{"formula": "Ni3Mn3Te2O16", "sg": "Cm", "xc": "r2SCAN+U", "magnetisation [T]": 0.40}